Simulation summary

| Crystal | Space group | Case | Theory | Remark | Result |
|---|---|---|---|---|---|
| monoclinic Hf₂SnS₄Se₂ | Cm, no. 8 | atomically thin sheet, 1-layer-thick film | DFT (LDA) | doubtful: it includes the strain energy of another functional's geometry | E_form -1.2 eV/atom |
| orthorhombic GaSI | Pmn2₁, no. 31 | neutral I monovacancy (VI), pure-element reservoirs, 36-atom supercell | DFT (LDA) | doubtful: it includes the strain energy of another functional's geometry | formation energy 2.2 eV |
| cubic Ba₂SnBiO₆ | Fm-3m, no. 225 | substitutional Zr on the Sn site (ZrSn), site fraction 1/4 | DFT-PBEsol | - | mean density of states in a window of roughly ±0.4 eV centred on EF 0.145 states/eV per atom |
| MnAu₈Cu₂ | - | (110) surface slab, approximately 8 Å thick, indexed in the ordered unit cell, with Hg on the outermost Au sites | DFT-PBEsol | - | mean density of states in a window of roughly ±0.2 eV centred on EF 0.397 states/eV per atom; maximum atom-resolved spin moment 4.108 μ_B |
| monoclinic BaSrLa₂N₂Se₂ | Pc, no. 7 | - | DFT-r2SCAN | - | E_form -1.9 eV/atom |
| Ca2Ir4ZnGa3 | P-4m2 | Al substituting for Ga (5-fold site), 16.7% Al | DFT-PBEsol | - | mean density of states in a window of roughly ±0.4 eV centred on EF 0.399 states/eV per atom |
| trigonal Ba₅V₅O₁₄ | P-3m1, no. 164 | - | DFT-PBEsol | - | mean density of states in a window of roughly ±0.4 eV centred on EF 0.389 states/eV per atom; spin polarisation in the vicinity of the Fermi level 50.92 %; maximum atom-resolved spin moment 1.379 μ_B |
| trigonal HgTe | P3₂21, no. 154 | substitutional Ca on the Hg site (CaHg), Ca doping level: 8.33% | DFT-HSE06 | - | lattice constant a 4.662 angstrom; c 10.53 angstrom; mean dopant-site bond length (CN = 2) 3.085 angstrom; relative change in volume per atom 1.221 % |